First-principles data

Calculations on a S substitutional on N (next to 2 Nb and 4 Ta) in Nb2TaCN2 [I4mm, No. 107] (substituted fraction x = 1/10) with r2SCAN yield an energy of substitution of 1.73 eV.

Calculations on the (10-11) surface of LiFe6Ge4 [R-3m, No. 166] (d_slab = 8.4 Å) with r2SCAN (remark: not the ground state; doubtful: it includes the strain energy of another functional's geometry) yield a surface energy γ of 1.62 J m-2.

With LDA, we obtain for Fe2CoNi [P4/mmm, No. 123] a lattice constant a of 2.414 Å, a lattice constant c of 6.888 Å, a ρ of 9.489 g/cm^3, an average nearest-neighbor distance of 2.404 Å and a minimum distance between any two atoms of 2.400 Å.

With LDA, we obtain for ordered Zr0.5Ti0.5N [P4/mmm, No. 123] a theoretical Eg of 0.00 eV.

Calculations on the (101) surface of CuAl2-type Ta2Ni [I4/mcm] (3.8 Å film) with LDA yield a work function φ of 4.52 eV.

Calculations on Mn substituting for Ti (site 6 of 8) in Ti4AlCN2 [P3m1] (12.5% Mn) with PBEsol (remark: doubtful) yield an electronic DOS in a window of about ±0.4 eV centered on the Fermi energy of 0.496 states/eV per atom.

With PBE, we obtain for a P substitutional on Ge in Si2CGe [Pmc21, No. 26] (12.5% P substitution) an electronic DOS in a window of about ±0.4 eV centered on the Fermi energy of 0.137 states/eV per atom.

With PBE, we obtain for scheelite LaNbO4 a formation enthalpy of -3.13 eV/atom.

With LDA, we obtain for a Sb substitutional on Ge (next to 3 C) in Ge3C [R3m, No. 160] (substituted fraction x = 1/21) a lattice constant a of 3.616 Å, a lattice constant c of 17.98 Å, an average distance from the impurity site to the 3 nearest atoms of 2.476 Å and a ΔV/V (per-atom volumes) of 2.044 %.

Calculations on the (11-20) surface of GaBSb2 [R3m, No. 160] (d_slab = 4.0 Å) with r2SCAN yield a surface energy γ of 0.43 J m-2.

Calculations on the (100) surface of Mn2FeGe [Ama2, No. 40] (d_slab = 6.2 Å) with PBE yield an average nearest-neighbor distance of 2.496 Å, a separation of the film's two opposite outermost atomic planes of 4.574 Å and a minimum distance between any two atoms of 2.447 Å.

Calculations on a neutral Mo vacancy in WMoS2Se2 [P3m1, No. 156] (24 atoms/cell) with optB86b-vdW (remark: doubtful: the moment doesn't fit the electron count, so bands are partly filled on this k-mesh) yield a total magnetic moment per cell of 0.915 Bohr magnetons and a largest atomic spin magnetic moment of 0.137 Bohr magnetons.

Calculations on the (010) surface of FeTeS [P21/c, No. 14] (d_slab = 11.8 Å) with PBE (remark: doubtful) yield a surface energy γ of 0.26 J m-2.

With LDA, we obtain for a 2D sheet of HfSTe [P3m1, No. 156] (layer number N = 1) an electronic DOS in a window of about ±0.2 eV centered on the Fermi energy of 0.249 states/eV per atom.

With PBE, we obtain for a neutral N vacancy (next to 3 Si) in ordered Ge0.5Si2.5N4 [I-4, No. 82] (28-site supercell, all Δμ = 0 relative to the elemental phases) a ΔEf of 4.99 eV.

With r²SCAN+D3(BJ)-ATM, we obtain for neutral In on the Sc site (site 2 of 3) in Sc5InN6 [P2/m, No. 10] (24 atoms/cell) a theoretical widest gap in the density of states around EF of 1.380 eV and a theoretical electronic gap between occupied and empty levels of 1.380 eV.

Calculations on Zr2Ge2SeS [P4mm, No. 99] with LDA yield a lattice constant a of 3.612 Å and a lattice constant c of 8.065 Å.

With WC, we obtain for the (001) surface of Co2NiSi6 [Immm, No. 71] (d_slab = 11.2 Å) an electronic DOS in a window of about ±0.2 eV centered on the Fermi energy of 0.450 states/eV per atom.

With PBEsol, we obtain for Sb substituting for Si (site 5 of 5) in Si4C [I-4m2] (2.5% Sb) an electronic DOS in a window of about ±0.4 eV centered on the Fermi energy of 0.128 states/eV per atom.

With RPBE, we obtain for the (110) surface of RuCoSi2 [P4/mmm, No. 123] (d_slab = 8.1 Å) an electronic DOS in a window of about ±0.2 eV centered on the Fermi energy of 0.392 states/eV per atom.

Calculations on a Br substitutional on S in a sheet of InGaSSe (substituted fraction x = 1/9) with PBEsol yield a lattice constant a of 3.822 Å, a vertical distance between the top and bottom atoms of 5.037 Å, an average distance from the impurity site to the 3 nearest atoms of 2.694 Å and a per-atom area change ΔA/A0 of 2.423 %.

With PBE, we obtain for In2GeSiO7 [Cm, No. 8] a theoretical widest gap in the density of states around EF of 2.257 eV and a theoretical electronic gap between occupied and empty levels of 2.257 eV.

With PBE, we obtain for a P substitutional on Si in Ta2Si [Fm-3m, No. 225] (substituted fraction x = 1/8) an electronic DOS in a window of about ±0.4 eV centered on the Fermi energy of 0.688 states/eV per atom.

Calculations on the (11-20) surface of PbSnSe2 [R-3m, No. 166] (d_slab = 4.3 Å) with PET-OMAD-S (machine-learned potential) yield a surface energy γ of 0.24 J m-2.